First-principles data

[DFT (PBEsol)] HfSi4C3Ge2 (I-4m2), -3% uniaxial strain along [001] (remark: doubtful): strain-induced change in total energy = 6.051 meV per atom
[PET-MAD-S 1.6+D3(BJ) (machine-learned potential)] Ga3AlO6 (Cm), -1.6% uniaxial strain along [010]: mean atomic volume = 10.0 Å³ per atom
[AM05] Ga6N5As (P3m1): electronic density of states near the Fermi level (within about 0.4 eV) = 0.116 states/eV per atom
[HSEsol] RuHfCa2O6 (P4/mmm): calculated band gap = 0.00 eV